Within r2SCAN+rVV10, praseodymium-doped tetragonal HfO2 (space group P42/nmc) with Pr on 6.25% of its cation sites and compensating vacancies on 1.56% of its O sites (stress-free, one quasi-random Hf30Pr2O63 cell) (remark: the tetragonal cell is distorted, and is tetragonal only on average; the cell is held, and may deform if free) is found to have an average Z*_Born(Pr) of 4.14 e, an average Z*_Born(Hf) of 5.21 e and an average Z*_Born(O) of -2.61 e.